{"formula": "Bi2Se3 (100) surface", "sg": "P21/m", "case": "t_film = 7.2 Å", "xc": "HSEsol", "ionization energy [eV]": 6.11}
{"formula": "In3GaTeSe3", "sg": "Pm", "case": "two-dimensional structure, 2-layer", "xc": "rev-vdW-DF2", "remark": "doubtful", "ionization energy [eV]": 5.37}
{"formula": "MgPb2Sn2S5", "sg": "R3m", "case": "(11-20) surface, 6.0 Å film", "xc": "DFT (LDA)", "ionization energy [eV]": 4.72}
{"formula": "RbVO3 (010) surface", "sg": "Pbcm", "case": "t_film = 17.0 Å", "xc": "mBEEF", "ionization energy [eV]": 6.64}
{"formula": "Cd2ZnS2Te (11-20) surface", "sg": "P3m1", "case": "t_film = 4.1 Å", "xc": "hybrid DFT (HSE06)", "ionization energy [eV]": 6.38}
{"formula": "Ca2CdSb2 (001) surface", "sg": "Pnma", "case": "t_film = 8.7 Å", "xc": "r²SCAN+rVV10", "ionization energy [eV]": 3.39}
{"formula": "Pb2SnSSe2 (11-20) surface", "sg": "P-3m1", "case": "t_film = 8.5 Å", "xc": "HISS", "ionization energy [eV]": 4.84}
{"formula": "PtSSe", "sg": "P-3m1", "case": "two-dimensional structure, 2-layer", "xc": "r²SCAN+D3(BJ)", "ionization energy [eV]": 6.25}
{"formula": "ordered Sn0.25Ge0.75 (001) surface", "sg": "Cmcm", "case": "4.2 Å slab, dangling bonds saturated with H", "xc": "r²SCAN+SOC", "ionization energy [eV]": 5.02}
{"formula": "ordered Mg0.4Cd0.6S (100) surface", "sg": "I-4m2", "case": "t_film = 8.2 Å", "xc": "HSE12s", "ionization energy [eV]": 6.84}
{"formula": "BeZnS2 (11-20) surface", "sg": "Cm", "case": "t_film = 5.4 Å", "xc": "WC", "ionization energy [eV]": 6.26}
{"formula": "Li2Nb2Se3S (11-20) surface", "sg": "P3m1", "case": "t_film = 8.6 Å", "xc": "DFT (r2SCAN)", "ionization energy [eV]": 4.47}
{"formula": "BaAgP (11-20) surface", "sg": "P63/mmc", "case": "t_film = 4.4 Å", "xc": "r²SCAN+SOC", "ionization energy [eV]": 3.18}
{"formula": "MgZn2O3 (11-20) surface", "sg": "P-3m1", "case": "t_film = 9.0 Å", "xc": "r²SCAN+D3(BJ)", "ionization energy [eV]": 5.07}
{"formula": "KNaSmTaO5", "sg": "P4/nmm", "case": "(100) surface, 8.5 Å film", "xc": "DFT (r2SCAN)", "remark": "doubtful: the cells may differ in a second way, such as a distortion that only some of them made, so their differences needn't come from the stated change", "ionization energy [eV]": 3.27}
{"formula": "InGaTe2", "case": "sheet", "xc": "r²SCAN+rVV10", "remark": "doubtful", "ionization energy [eV]": 5.65}